DFT results

Task: estimate the HSE06-D3//r²SCAN+rVV10 result for O$_{2}$ adsorbed on the hydroxylated anatase TiO$_{2}$ (001) surface (4.7 terminal OH nm⁻²) (non-dissociative adsorption, θ = 0.78 nm⁻²) (remark: not checked against measurements; the real surface's reconstruction is left out).
Answer: adsorption energy, defined as E(adsorbate/surface) − E(surface) − E(free adsorbate) -0.13 eV

Task: estimate the RPBE-D3//r²SCAN+rVV10 result for SiCl$_{4}$ on clean Si$_{0.5}$Ge$_{0.5}$(100), p(2×2) reconstruction with asymmetric (buckled) dimers (non-dissociative adsorption, θ = 0.82 nm⁻²) (remark: the same calculation in r2SCAN+rVV10 missed its lab check; one random arrangement of the alloy; at best metastable, as a reacted form is lower in r2SCAN+rVV10).
Answer: adsorption energy, defined as E(adsorbate/surface) − E(surface) − E(free adsorbate) -0.43 eV

Q: What does r²SCAN+rVV10 give for B2H6 adsorbed on TiN(111), with a full layer of O in the places of the next N (coverage 1.08 per nm², intact) (remark: not checked against measurements; an idealized termination)?
A: The adsorption energy, defined as E(adsorbate/surface) − E(surface) − E(free adsorbate) is -0.25 eV.

Q: What does ωB97M-V//r²SCAN+rVV10 give for adsorbed XeF$_{2}$ on hydroxylated bixbyite-type Y$_{2}$O$_{3}$(111), 3.1 bridging OH/nm² (non-dissociative adsorption, θ = 0.52 nm⁻²) (remark: not checked against measurements; at best metastable, as a reacted form is lower in r2SCAN+rVV10)?
A: The adsorption energy, defined as E(adsorbate/surface) − E(surface) − E(free adsorbate) is -0.62 eV.

Q: What does HSE06-D3//r²SCAN+rVV10 give for La(iPrCp)3 adsorbed on α-cristobalite SiO2(101) with 4.9 single silanols per nm² (coverage 0.61 per nm², intact) (remark: the same calculation in r2SCAN+rVV10 missed its lab check)?
A: The adsorption energy, defined as E(adsorbate/surface) − E(surface) − E(free adsorbate) is -1.64 eV.

Q: What does rev-vdW-DF2//r²SCAN+rVV10 give for aniline adsorbed on a free monolayer of h-BN (non-dissociative adsorption, θ = 0.74 nm⁻²) (remark: not checked against measurements)?
A: The adsorption energy, defined as E(adsorbate/surface) − E(surface) − E(free adsorbate) is -0.52 eV.

Q: What does r²SCAN+rVV10 give for 2,2,6,6-tetramethyl-3,5-heptanedione (enol) adsorbed on bare Cu2O(111) (coverage 0.81 per nm², intact) (remark: at best metastable, as a reacted form is lower in r2SCAN+rVV10)?
A: The adsorption energy, defined as E(adsorbate/surface) − E(surface) − E(free adsorbate) is -1.60 eV.

Q: What does r²SCAN+rVV10 give for BuNH2 adsorbed on β-Si3N4(0001) with 6.0 F and 6.0 NH per nm² (non-dissociative adsorption, θ = 0.67 nm⁻²) (remark: not checked against measurements)?
A: The adsorption energy, defined as E(adsorbate/surface) − E(surface) − E(free adsorbate) is -0.62 eV.

Task: estimate the RPBE//rev-vdW-DF2 result for cyclo[C(CH$_{2}$CH$_{3}$)CH$_{2}$CH$_{2}$CH$_{2}$CH]* on Al/Ni-terminated NiAl(110) (remark: the same calculation in rev-vdW-DF2 missed its lab check).
Answer: energy of adsorption (negative = exothermic) 0.31 eV and formation energy referenced to gas-phase CH$_{4}$ and H$_{2}$ 7.11 eV

Task: estimate the rev-vdW-DF2 result for NH3 adsorbed on Rh(111) precovered with 6.0 NH per nm² (1.01 nm² cell) (remark: this method missed its lab check on clean surfaces).
Answer: energy of adsorption (negative = exothermic) -0.69 eV and weakening of adsorption relative to the clean surface (positive if weaker) 0.45 eV

Task: estimate the optB88-vdW//rev-vdW-DF2 result for NH3 adsorbed on Ir(111) (remark: the same calculation in rev-vdW-DF2 missed its lab check).
Answer: energy of adsorption (negative = exothermic) -1.28 eV

Q: What does ωB97M-V//r²SCAN+rVV10 give for pyridine adsorbed on hydroxylated monoclinic ZrO2(-111), with 4.5 bridging OH per nm² (non-dissociative adsorption, θ = 0.75 nm⁻²) (remark: not checked against measurements)?
A: The adsorption energy, defined as E(adsorbate/surface) − E(surface) − E(free adsorbate) is -1.26 eV.

Q: What does rev-vdW-DF2 give for Si2H6 adsorbed on Si-terminated CoSi2(111) precovered with 3.6 CO per nm² (1.12 nm² cell) (remark: this method missed its lab check on clean surfaces)?
A: The energy of adsorption (negative = exothermic) is -0.39 eV and the weakening of adsorption relative to the clean surface (positive if weaker) is -0.05 eV.

Q: What does ωB97M-V//r²SCAN+rVV10 give for CO* on hexagonal La$_{2}$O$_{3}$(0001) hydroxylated to 10.0 OH per nm² (non-dissociative adsorption, θ = 0.83 nm⁻²) (remark: not checked against measurements; one of several forms of this termination; the surface is metastable, as it has a lower form)?
A: The adsorption energy, defined as E(adsorbate/surface) − E(surface) − E(free adsorbate) is -0.26 eV.

Q: What does HSE06-D3//r²SCAN+rVV10 give for AlCl3 on clean β-Ga2O3(010) (coverage 0.73 per nm², intact) (remark: not checked against measurements; counts from the monomer, though the vapour can be largely dimers; the surface is metastable, as it has a lower form; at best metastable, as a reacted form is lower in r2SCAN+rVV10)?
A: The adsorption energy, defined as E(adsorbate/surface) − E(surface) − E(free adsorbate) is -3.73 eV.

Q: What does optB88-vdW//rev-vdW-DF2 give for adsorbed cyclo[CH$_{2}$CH$_{2}$CH$_{2}$CH$_{2}$CH$_{2}$] on the Al-terminated Al$_{3}$Ti(110) surface (remark: the same calculation in rev-vdW-DF2 missed its lab check)?
A: The energy of adsorption (negative = exothermic) is -0.46 eV and the formation energy referenced to gas-phase CH$_{4}$ and H$_{2}$ is 3.01 eV.